DFT results

[GAM] Hg3ZnSeTe3 (Pmm2), +1.6% biaxial strain in the (001) plane: energy difference ΔE with respect to the unstrained lattice = 1.688 meV per atom, avg. in-plane stress (+ = tension) = 0.526 GPa